Simulation summary

At the transition-state theory on HSE06-D3(BJ)//r²SCAN+rVV10 level, the reaction C6H11* + H2O → C6H12O + H* at a full inhibitor layer of 3-hexyne (bound by hexyne + H* → C6H11*; 2.7 per nm²) on amorphous MoO3 with 4.1 OH per nm² (a model of molybdenum's native oxide) (1.46 nm² cell, gas at 10 Pa) (remark: r2SCAN+rVV10 missed its lab check on layers' densities and losses; a higher saddle may lie on the way; an unconfirmed saddle; one patch of a glass that a learned potential made; with estimated vibrations) shows a log10 of the surface reaction rate constant relative to the adsorbed state, k in s⁻¹, T = 250 °C of -3.3.
According to transition-state theory on r²SCAN+rVV10, the reaction O-H* + Ru(tmm)(CO)3 → O-Ru(CO)3(tmm·H)* (Ru(tmm)(CO)3 = tricarbonyl(trimethylenemethane)ruthenium) at a full inhibitor layer of (dimethylamino)trimethylsilane (bound by SiMe3(NMe2) + H* → SiC3H9* + C2H7N; 2.8 per nm²) on wz-CoO(0001) with 5.7 bridging OH nm⁻², as a model of the native oxide on cobalt (1.40 nm² periodic slab, gas held at 10 Pa) (remark: not checked against measurements; from a constrained structure, not a true saddle; the final products' energy is unknown; with estimated vibrations) has a log10 of the net rate per site in s⁻¹ at 150 °C, ignoring competing reactions of -51.5, a log10 of the net rate per site in s⁻¹ at 250 °C, ignoring competing reactions of -41.8 and a log10 of the net rate per site in s⁻¹ at 350 °C, ignoring competing reactions of -35.2.